## Zn₃Pt₁₂Ca [Im-3m]
r2SCAN results
modulus of rigidity: 69 GPa
Young modulus: 187 GPa

## Sc₂Se₃ [R-3m]
r2SCAN+rVV10 results
modulus of rigidity: 22 GPa
Young modulus: 55 GPa

## Ta₃TiLa₂N₈ [Cm]
PBEsol results
modulus of rigidity: 140 GPa
Young modulus: 350 GPa

## Zn₅RuNi₁₄N₄ [P4/m]
r2SCAN results
modulus of rigidity: 73 GPa
Young modulus: 196 GPa

## AlYSi₂ [P-3m1]
r2SCAN results
modulus of rigidity: 41 GPa
Young modulus: 107 GPa

## NiSrO₂ [Pnma]
r2SCAN results
modulus of rigidity: 32 GPa
Young modulus: 80 GPa

## Ag2PdCl4 [Pbca]
r2SCAN+rVV10 results
modulus of rigidity: 7 GPa
Young modulus: 19 GPa

## RbMo2O6 [Cmmm]
r2SCAN results
modulus of rigidity: 48 GPa
Young modulus: 124 GPa

## AgNiVO4 [P4122]
r2SCAN+rVV10 results
modulus of rigidity: 47 GPa
Young modulus: 128 GPa

## Heusler Ga₂IrLi
r2SCAN results
modulus of rigidity: 43 GPa
Young modulus: 116 GPa

## BiZrK [I4/mmm]
r2SCAN+rVV10 results
modulus of rigidity: 17 GPa
Young modulus: 43 GPa

## Au₃Ag₂Rb [P6/mmm]
r2SCAN results
modulus of rigidity: 25 GPa
Young modulus: 67 GPa

## BiAl₂As [I-42d]
r2SCAN+rVV10 results
modulus of rigidity: 34 GPa
Young modulus: 86 GPa

## AlLiC [F-43m]
r2SCAN results
modulus of rigidity: 146 GPa
Young modulus: 323 GPa

## CuInPb2 [Ccce]
r2SCAN results
modulus of rigidity: 16 GPa
Young modulus: 42 GPa

## LiH₂AsO₄ [C2/c]
r2SCAN+D4 results
modulus of rigidity: 39 GPa
Young modulus: 98 GPa

## InBiCs₂S₄ [P2/c]
r2SCAN+rVV10 results
modulus of rigidity: 23 GPa
Young modulus: 60 GPa

## ZnGa5HfN7 [C222]
r2SCAN results
modulus of rigidity: 87 GPa
Young modulus: 225 GPa

## Be₂Cu₂Ni [P4/mmm]
r2SCAN results
modulus of rigidity: 70 GPa
Young modulus: 185 GPa

## MgNiIr5CdB2 [Cmmm]
r2SCAN results
modulus of rigidity: 95 GPa
Young modulus: 252 GPa

## Zn₁₃Ir₂₃Co₁₂ [P3m1]
r2SCAN results
modulus of rigidity: 121 GPa
Young modulus: 313 GPa

## NbTa₅Cs₆BrF₃₅ [P1]
r2SCAN+rVV10 results
modulus of rigidity: 5 GPa
Young modulus: 14 GPa

## CuTe [R3m]
r2SCAN+rVV10 results
modulus of rigidity: 8 GPa
Young modulus: 23 GPa

## AgCd4InTe2Se4 [C2]
r2SCAN+rVV10 results
modulus of rigidity: 14 GPa
Young modulus: 38 GPa

## TiHfN [Cmmm]
r2SCAN results
modulus of rigidity: 114 GPa
Young modulus: 290 GPa

## Cu₃TmI₃Cl₃ [P31m]
r2SCAN results
modulus of rigidity: 8 GPa
Young modulus: 20 GPa

## BeZn₂S₃ [Cmc2₁]
r2SCAN+rVV10 results
modulus of rigidity: 44 GPa
Young modulus: 113 GPa

## V3AuC2 [P-3m1]
r2SCAN results
modulus of rigidity: 102 GPa
Young modulus: 265 GPa

## Be2TeSe [P41212]
r2SCAN+rVV10 results
modulus of rigidity: 27 GPa
Young modulus: 70 GPa

## CaP₂O₆ [C2/c]
r2SCAN+rVV10 results
modulus of rigidity: 21 GPa
Young modulus: 56 GPa
measured: CaP2O6 (amorphous): Young's modulus 55.3 GPa (293 K)

## Fe₈LaCa₃As₈ [P4/mmm]
r2SCAN results
modulus of rigidity: 26 GPa
Young modulus: 69 GPa

## V₂NbO₆ [Pc]
r2SCAN+U results
modulus of rigidity: 96 GPa
Young modulus: 248 GPa